DFT results

amorphous InGaZnO4 of low density (4.75 g/cm³), O atom (bonded to 1 In, 1 Ga and 1 Zn; to 2 Ga and 1 Zn without the defect; 2.97 Å from the defect) at interstitial H (charge -1; as a hydroxyl; nearest metals Ga at 2.4 Å, Zn at 2.6 Å, In at 2.6 Å, Ga at 3.0 Å and Ga at 3.1 Å); HSE06 on r²SCAN geometries (remark: such values missed their lab check; a learned potential made the glass; metals trap two of the electrons, and in HSE06 such forms are almost never as stable as charge +1; includes a lasting rearrangement of the glass); ¹⁷O C_Q: 4.54 MHz
am-Ga<sub>2</sub>O<sub>3</sub>, O atom (bonded to 3 Ga; 3.09 Å from the defect) at interstitial H (charge +1; as a hydroxyl; nearest metals Ga at 2.5 Å, Ga at 2.6 Å, Ga at 2.6 Å, Ga at 3.2 Å and Ga at 3.3 Å); r2SCAN (remark: such values missed their lab check; a learned potential made the glass); ¹⁷O C_Q: 6.35 MHz; EFG tensor asymmetry: 0.44